Computed values

Q: What does r2SCAN give for RbBS3 [P21/c, monoclinic]?
A: The splitting of the top two valence bands is 0.06 eV.

Q: What does r2SCAN give for La2Ni4InSb3 [P-4m2]?
A: The La 5d partial density of states at the Fermi level per eV per La atom is 0.53, the La 4f partial density of states at the Fermi level per eV per La atom is 0.095, the Ni 3d partial density of states at the Fermi level per eV per Ni atom is 0.50, the In 5s partial density of states at the Fermi level per eV per In atom is 0.064, the In 5p partial density of states at the Fermi level per eV per In atom is 0.31 and the Sb 5s partial density of states at the Fermi level per eV per Sb atom is 0.025.

Q: What does r2SCAN give for Y4Fe4Ga [C2/m, monoclinic]?
A: The highest spin moment in any atom-centred sphere is 2.55 μB.

Q: What does r²SCAN+U give for V3(P2O7)2 [P21/c, monoclinic]?
A: The net spin moment is 0.00 μB/atom.